{"compound": "otherwise H-terminated Si(110)", "system": "band of the bend of GeH bonded to Ge and two Si (2 modes per cell) at the reacting site after the step SiH3CH3(g) → SiH2CH3* + H* (at two bonded surface atoms (bare Ge and bare Ge)), simulation cell of 1.3 nm²", "method": "DFT (PBEsol)", "remark": "not checked against measurements; the product may have lower forms; rough, from few k-points", "infrared intensity (per cell, summed over both in-plane directions) [km/mol]": 550}
{"compound": "amorphous InGaZnO₄ with 6.9 OH/nm²", "system": "band of the bend of OH bonded to Al and In (the lower in wavenumber of 2 such; one mode per cell) at the reacting site before the step O-H* + O-AlCl2* → (O)2AlCl* + HCl (earlier: AlCl3 monomer binds at O-H and loses Cl as HCl), simulation cell of 1.2 nm²", "method": "DFT (PBEsol)", "remark": "not checked against measurements; one small patch, and a learned potential made the glass; other bonds also changed, which the equation doesn't show", "infrared intensity (per cell, field normal to the surface) [km/mol]": 52}
{"compound": "α-cristobalite SiO2(101) with 4.9 single silanols per nm²", "system": "band of the bend of CH bonded to two C and Ir (mixed with the Si-O stretch of OH bonded to Si; the 3rd highest in wavenumber of 5 such; one mode per cell) at the reacting site after the step O-H* + Ir(MeCp)(chd) → O-Ir(chd)* + MeCpH (chd = 1,3-cyclohexadiene), 1.6 nm² cell", "method": "DFT (PBEsol)", "remark": "not checked against measurements; the product may have lower forms; rough, from few k-points", "infrared intensity (per cell, summed over both in-plane directions) [km/mol]": 20}
{"compound": "β-Si3N4(0001) with 6.0 NH2 and 6.0 NH per nm²", "system": "band of the bend of NH bonded to two Si (3 modes per cell) at the reacting site before the step N-H* + HfCl4 → N-HfCl3* + HCl, 1.5 nm² cell", "method": "rev-vdW-DF2", "remark": "not checked against measurements", "infrared intensity (per cell, field normal to the surface) [km/mol]": 32}
{"compound": "bare Ru(0001)", "system": "band of the antisymmetric C-H stretch of CH3 bonded to Si (2 modes per cell) at the reacting site before the step Cl* + SiMe3* → SiMe3Cl (earlier: SiMe3Cl dissociates at its bond to Cl), 1.0 nm² cell", "method": "r²SCAN+rVV10", "remark": "not checked against measurements", "infrared intensity (per cell, field normal to the surface) [km/mol]": 3.1}
{"compound": "adsorbate-free monoclinic HfO₂(-111)", "system": "band of the umbrella of CH3 bonded to Si (3 modes per cell) at the reacting site after the step SiMe3Cl → SiMe3* + Cl*, simulation cell of 1.3 nm²", "method": "DFT (PBEsol)", "remark": "not checked against measurements; the product may have lower forms", "infrared intensity (per cell, field normal to the surface) [km/mol]": 23}
{"compound": "hydroxylated α-Al2O3(0001), with 15.3 bridging OH per nm²", "system": "band of the symmetric C-H stretch of CH3 bonded to Si (3 modes per cell) at the reacting site before the step O-SiMe3* + Al2Me6 → O-Al2Me5* + SiMe4 (earlier: SiMe3(NMe2) binds at O-H and loses NMe2 as HNMe2), 1.4 nm² cell", "method": "rev-vdW-DF2", "remark": "not checked against measurements", "infrared intensity (per cell, field normal to the surface) [km/mol]": 2.0}
{"compound": "hydroxylated h-La₂O₃(0001) slab carrying 10.0 OH groups per nm²", "system": "band of the bend of OH bonded to three La (mixed with the antisymmetric La-O stretch of O bonded to Hf and three La; skeletal bend at La bonded to eight O; the 4th highest in wavenumber of 4 such; one mode per cell) at the reacting site before the step O-H* + O-HfCl3* → (O)2HfCl2* + HCl (earlier: HfCl4 binds at O-H and loses Cl as HCl), simulation cell of 1.2 nm²", "method": "DFT (PBEsol)", "remark": "not checked against measurements; one of several forms of this termination; less sure, as it couples to atoms that were held; rough, from few k-points", "infrared intensity (per cell, summed over both in-plane directions) [km/mol]": 48}
{"compound": "clean Mo(110) surface", "system": "band of the W-F stretch of F bonded to W (one mode per cell) at the reacting site before the step WF4* → WF3* + F* (earlier: WF6 dissociates at its bond to F, then the fragment gives F to the face), simulation cell of 1.1 nm²", "method": "rev-vdW-DF2", "remark": "not checked against measurements", "infrared intensity (per cell, field normal to the surface) [km/mol]": 35}
{"compound": "otherwise H-covered Ge(001)-2×1 whose top layer is Si", "system": "band of the bend of SiH bonded to Cl and two Ge (mixed with the wag of SiH2 bonded to two Ge; the lower in wavenumber of 2 such; one mode per cell) at the reacting site before the step Cl* + H* → HCl(g) (with both atoms from the first of two neighbouring top atoms that aren't dimerised (SiH-Cl and SiH-H); each site atom also has an outer H), simulation cell of 2.6 nm²", "method": "r²SCAN+rVV10", "remark": "not checked against measurements", "infrared intensity (per cell, field normal to the surface) [km/mol]": 0.0}
{"compound": "GaN(10-10) with all Ga on-top sites singly occupied by NH₂ and all N on-top sites by H", "system": "band of the rock of CH3 bonded to Si (the highest in wavenumber of 3 such; 3 modes per cell) at the reacting site after the step N-H* + SiMe3(NMe2) → N-SiMe3* + HNMe2, simulation cell of 1.0 nm²", "method": "DFT (PBEsol)", "remark": "not checked against measurements; another conformer than in r2SCAN+rVV10; the product may have lower forms; rough, from few k-points", "infrared intensity (per cell, summed over both in-plane directions) [km/mol]": 260}
{"compound": "pristine MgO(100)", "system": "band of the C-H stretch of CH3 bonded to N (the 2nd highest in wavenumber of 3 such; 2 modes per cell) at the reacting site after the step SiMe3(NMe2) → SiMe3* + NMe2*, simulation cell of 1.4 nm²", "method": "HSE06-D3(BJ)", "remark": "not checked against measurements; the product may have lower forms", "infrared intensity (per cell, field normal to the surface) [km/mol]": 140}
{"compound": "clean W(110) surface", "system": "band of the bend of CH bonded to two C and W (the 5th highest in wavenumber of 7 such; one mode per cell) at the reacting site after the step aniline → NHPh* + H* (aniline dissociates at a bond to H), simulation cell of 1.1 nm²", "method": "rev-vdW-DF2", "remark": "not checked against measurements; the product may have lower forms", "infrared intensity (per cell, field normal to the surface) [km/mol]": 2.4}
{"compound": "zinc-blende ZnS(110), with one H2S for each top Zn, a third of them split into SH and H", "system": "band of the wag of SH2 bonded to Zn (mixed with the rock of SH2 bonded to Zn; the lower in wavenumber of 2 such; 2 modes per cell) at the reacting site before the step S-H* + HfCl4 → S-HfCl3* + HCl, 1.2 nm² cell", "method": "DFT (PBEsol)", "remark": "not checked against measurements; rough, from few k-points", "infrared intensity (per cell, summed over both in-plane directions) [km/mol]": 52}